First-principles data

formula  space group  functional  result
VFe2P  I4/mmm, #139  r2SCAN  net spin moment 0.0 μ_B/atom
CsMn2F6  Fd-3m, #227  PBE  V/N 17 A^3/atom
Cs2NaAuF6  P4/mmm, #123  r2SCAN+rVV10  V/N 18 A^3/atom
LiYTe2  P-3m1, #164  r2SCAN  V/N 29 A^3/atom
LiTaN2  P3m1  HSE06  Heyd–Scuseria–Ernzerhof (HSE06) bulk modulus B 152 GPa; modulus of rigidity from HSE06 50 GPa; Young's modulus E from the HSE06 hybrid functional 134 GPa
YTh2B6  P6/mmm, #191  r2SCAN  V/N 13 A^3/atom
Ag2YScO4  Pnnm  PBE  enthalpy of formation -2.3 eV atom⁻¹
Ca2FeTaO6  R3, #146  r2SCANh  r²SCANh bandgap E_g 3.38 eV; E_g,dir − E_g (r2SCANh) 0.04 eV